Computed values

Compound	Space group	Case	Theory	Remark	Result
low-density non-crystalline InGaZnO4 (mass density 4.75 g/cm³)	-	In atom (bonded to 5 O; 3.67 Å from the defect) at an O vacancy holding one H (charge +1; as H on metal; the missing O was bonded to 2 Ga and 1 Zn; nearest metals Zn at 2.0 Å, Ga at 2.5 Å, Ga at 3.3 Å, In at 3.6 Å and In at 3.7 Å)	r²SCAN	not checked against measurements; a learned potential made the glass; includes a lasting rearrangement of the glass; without the cell's charged background, about 0.2 eV higher per unit of positive charge; with the core hole its sign may differ	initial-state In 1s binding-energy shift (relative to its element's mean in the defect-free film) 0.04 eV; initial-state In 1s binding-energy shift (relative to the same atom without the defect) 0.24 eV
c-Si	-	Ti_i center, charge +1, spin 3/2, about Td symmetry, nucleus: Ti with 10 Si at 2.47 to 2.77 Å, part of the defect and with the most spin	PBEsol on HSE06 geometries	transition-metal guests' couplings missed their lab check; the orbital term is left out, and may be large	axial ⁴⁷Ti hyperfine coupling b (A∥ = a + 2b) 0.00 MHz
reaction CH3C(CH)CHC(CH2)CH2* + O* → CH3C(C)CHC(CH2)CH2* + OH* on the Ru(10-15) surface	-	-	RPBE//rev-vdW-DF2	-	activation barrier from the separately adsorbed reactants 1.33 eV
zinc-blende GaP	F-43m, cubic	Si_Ga center	HSE06	this method missed its lab check	highest stable charge 1 e; lowest stable charge 0.00 e
low-density amorphous form of SiO2	-	one H2O molecule, at one cell's bottleneck, in a ring of 9 Si and 9 O atoms, centred 2.33 Å from the nearest atom of the undisturbed glass, closest contact H to O 1.86 Å	r²SCAN+rVV10	not checked against measurements; the glass is a bond-switching model	barrier to permeation (highest point of the easiest path through the glass, relative to the free gas) -0.03 eV; barrier to diffusion (highest point of the easiest path through the glass, relative to the lowest site) 0.45 eV; zero-point correction to the barrier to permeation 0.09 eV
bare Mo(110)	-	reaction [C5H14NSi]* + SiH2(NEt2)2 → NEt2* + [C5H14NSi]SiH2(NEt2)* (SiH2(NEt2)2 = bis(diethylamino)silane) at a full inhibitor layer of (dimethylamino)trimethylsilane (bound by SiMe3(NMe2) → SiC5H14N* + ½ H2; 2.0 per nm²), 1.54 nm² cell, gas at 10 Pa	transition-state theory on optB88-vdW//r²SCAN+rVV10	not checked against measurements; from a constrained structure, not a true saddle; with estimated vibrations	log10 of the rate constant of the reaction from the adsorbed state in s⁻¹ (250 °C) -21.4
gas-phase ion-pair formation e⁻ + AlMe3(C2H4) → AlMe3⁻ + C2H4⁺ + e⁻	-	-	B2GP-PLYP-D3(BJ)//ωB97X-D3(BJ)	not checked against measurements	thermochemical threshold energy at 0 K 10.67 eV
RhCl(PF3)2* + AlH3* → Rh(PF3)2* + AlH3Cl* on Rh(111)	-	-	optB88-vdW//rev-vdW-DF2	the same calculation in rev-vdW-DF2 missed its lab check	activation barrier from the separately adsorbed reactants 0.35 eV
180° domain boundary on (11-20) in wurtzite Al0.667Yb0.333N	-	the armchair inversion boundary, one random arrangement of 240 sites	r²SCAN+rVV10	-	mean bond length of Al (inside a domain) 1.926 Å; mean bond length of Yb (inside a domain) 2.197 Å; mean bond length of Al (at the wall) 1.920 Å; mean bond length of Yb (at the wall) 2.224 Å
bare anatase TiO2(001)	-	etch step F2(g) → F (on 1 O and 2 Ti) + F (on 1 Ti) (F2 breaking its F-F bond), 1.28 nm² cell	r²SCAN+rVV10	not checked against measurements; no saddle was found	activation barrier (from the start of the path) 0.00 eV
Ruddlesden-Popper-type Ca3Hf2O7	-	(001) film at +2% biaxial strain, space group Cmc21, the ideal Ruddlesden-Popper cell's axes a ≤ b, single domain at 0 K and fixed strain	LDA	not checked against measurements	mean static permittivity 24.0; static permittivity normal to the film 18.5; static permittivity along a 26.8; static permittivity along b 26.8; static permittivity along c 18.5
reaction [Cu(H2O)4]⁺ + C3H3NS ⇌ [Cu(C3H3NS)(H2O)3]⁺ + H2O in aqueous solution	-	ligand, in any protonation state: thiazole	ωB97M-V/SMD//B3LYP-D4 with 12 explicit outer waters plus a DLPNO-CCSD(T) correction found without them	the same calculation in ωB97M-V/SMD missed its lab check; the method's mean absolute error on like measurements is 2.3 log units	log10 of the binding constant at 25 °C 6.2
gaseous tetraisopropoxozirconium (Zr(OiPr)4)	-	O atom (bonded to C and Zr; one of 4 alike), isolated molecule	r²SCAN on r²SCAN+rVV10 geometries	-	Bader charge of O (ground state) -1.26 e; Bader charge of O (with the core hole, counting its charge) -0.72 e; range of the initial-state O 1s shifts over the like atoms (highest less lowest) 0.15 eV
surface-bound BH on the (111) facet of copper	-	0.9 nm² cell	optB88-vdW//rev-vdW-DF2	lies above a mixture of thinner and denser layers in rev-vdW-DF2	mean formation energy per adsorbate (4.4 per nm², against BH3(g) and H2(g)) -0.90 eV; mean formation energy per adsorbate (8.9 per nm², against BH3(g) and H2(g)) -0.90 eV; mean formation energy per adsorbate (13.3 per nm², against BH3(g) and H2(g)) -0.86 eV
gas-phase reaction of IrCl3 with HCl giving the oxidative-addition product IrHCl4	-	-	ωB97X-D3(BJ)	-	Hirshfeld charge on the Ir in the product 0.38 e
Be and Ge co-doped wurtzite AlN (16.7% and 16.7% of cation sites, respectively)	-	stress-free, one quasi-random Al32Be8Ge8N48 cell	LDA	the same calculation in r2SCAN+rVV10 missed its lab check	electromechanical coupling kt² 4.9 %
monoclinic HfO2	P21/c	Al on Hf's site next to a vacancy of O, charge 0, spin 1/2, on the O site with 3 Hf at a mean 2.08 Å, about C1 symmetry, nucleus: O with 1 Al at 1.91 Å and 2 Hf at 2.03 to 2.05 Å, 3.69 Å from the atom with the most spin	HSE06	-	principal ¹⁷O hyperfine value (smallest in size) -12.6 MHz; principal ¹⁷O hyperfine value (middle in size) -12.7 MHz; principal ¹⁷O hyperfine value (largest in size) -20.6 MHz; core-polarization part of the isotropic ¹⁷O hyperfine coupling 1.80 MHz
a-InGaZnO (In:Ga:Zn = 10:1:1)	-	O atom (bonded to 3 In and 1 Zn at 1.96 to 2.28 Å), defect-free, quenched sample 3	LAK on r²SCAN geometries	such values missed their lab check; a learned potential made the glass	quadrupole coupling C_Q of ¹⁷O 3.50 MHz
LaNiSn2	Cmcm, orthorhombic	r2SCAN structure, axes a < c < b	LAK + Boltzmann transport with a constant mean free path	not checked against measurements	transverse orbital magnetoresistance Δρ/ρ (averaged over three axes, with field times mean free path at 100 T nm) 2.1 %; transverse orbital magnetoresistance Δρ/ρ (averaged over three axes, with field times mean free path at 1000 T nm) 46 %; longitudinal orbital magnetoresistance Δρ/ρ (averaged over three axes, with field times mean free path at 100 T nm) 0.97 %; longitudinal orbital magnetoresistance Δρ/ρ (averaged over three axes, with field times mean free path at 1000 T nm) 18 %
Na interstitial in a-Na2Si2O5	-	charge +1, mean over cells	PBEsol on r²SCAN geometries	not checked against measurements; a learned potential made the glass	barrier to migrate 10 Å from its lowest site 0.90 eV
gas-phase dissociative electron attachment e⁻ + SnMeI3 → SnI3⁻ + CH3	-	-	r²SCAN-D4//ωB97X-D3(BJ)	not checked against measurements	thermochemical threshold energy at 0 K -1.46 eV
bond scission in a free TiF(OH)2 molecule to form TiF(OH) and OH	-	-	PBE0-D3(BJ)//ωB97X-D3(BJ)	not checked against measurements	bond dissociation energy at 0 K 5.01 eV
the reaction Rh(acac)2* → Rh(acac)* + acac* on Al/Rh-terminated RhAl(110)	-	acac: acetylacetonate	r²SCAN+rVV10//rev-vdW-DF2	the same calculation in rev-vdW-DF2 missed its lab check; the barrier may be far too high, as the path may not begin at the reactant's lowest pose	activation barrier from the adsorbed reactant 1.25 eV
the gas-phase dissociative electron attachment e⁻ + AuMe(PF3) → AuMe + PF3⁻	-	-	r²SCAN-D4//ωB97X-D3(BJ)	not checked against measurements	thermochemical threshold energy at 0 K 1.78 eV
gaseous SeCl3⁺	-	singlet, cation of: selenium trichloride	ωB97X-D3(BJ)	-	zero-point energy 0.122 eV
a-InGaZnO (In:Ga:Zn = 1:1:4)	-	O atom (neighbours Zn at 1.89 Å (which has 3 O), Zn at 1.95 Å (4 O), Zn at 1.99 Å (4 O), Zn at 2.19 Å (4 O); 2.89 Å from the defect) at an O vacancy holding one H (charge 0; as H on metal; the missing O was bonded to 4 Zn; nearest metals Zn at 1.5 Å, Zn at 2.3 Å, Zn at 2.9 Å, Zn at 3.1 Å and Zn at 3.2 Å)	LAK on r²SCAN geometries	a learned potential made the glass; it may ionize in a larger cell; this form is never the stable one in HSE06	net s spin on the atom (in its PAW sphere) 0.005 electrons; net p spin on the atom (in its PAW sphere) 0.043 electrons
one Cr atom on free-standing pristine monolayer 1H-NbS2	-	where it lands, in a periodic sheet of 48 atoms	rev-vdW-DF2	-	work function (on the atom's side) 5.73 eV
gas-phase dissociation Si(NHMe)⁻ → Si + NHMe⁻	-	-	ωB97M-V//ωB97X-D3(BJ)	not checked against measurements; a ground state's spin is unsure; the ion is at best metastable	dissociation energy at 0 K 3.76 eV
gaseous bis(ethylcyclopentadienyl)ruthenium (Ru(EtCp)2)	-	C atom (bonded to 3 H and C; one of 2 alike), isolated molecule	PBEsol ΔSCF on r²SCAN+rVV10 geometries	its lab check passed, but lacked some of these elements	core-level C 1s binding energy (from the vacuum level, calibrated to one measured line) 290.27 eV; core-level C 1s binding-energy shift (relative to C bonded to 4 H in gaseous CH4) -0.57 eV
monolayer α-In2Se3	-	at +2% biaxial strain, relaxed from a polar start, fourfold metal below and sixfold above	r²SCAN	not checked against measurements	lattice constant 4.134 Å; thickness between its outer atomic planes 6.63 Å; height of the middle anion above the metals' mean 0.427 Å; out-of-plane 2D polarization (positive upward) -11.52 pC/m; electrostatic potential step (vacuum above minus below) -1.301 V; mean in-plane 2D stress (positive if tensile) 1.89 N/m
wurtzite Al0.67Sc0.33N co-doped with Mg on 8.33% of cation sites and O on 8.33% of anion sites	-	stress-free, one quasi-random Al28Sc16Mg4N44O4 cell	r²SCAN+rVV10	-	longitudinal sound speed along c at open circuit 8.57 km/s
a-InGaZnO (In:Ga:Zn = 3:1:1)	-	Zn atom (bonded to 4 O and 1 H; to 5 O without the defect; 1.87 Å from the defect) at an O vacancy holding two H (charge 0; as two H on metals; the missing O was bonded to 1 In and 3 Zn; nearest metals Zn at 1.9 Å, Zn at 2.1 Å, In at 2.1 Å, Zn at 2.8 Å and Zn at 3.3 Å)	r²SCAN	such values missed their lab check; a learned potential made the glass	quadrupole coupling C_Q of ⁶⁷Zn -21.5 MHz; field-gradient asymmetry η 0.75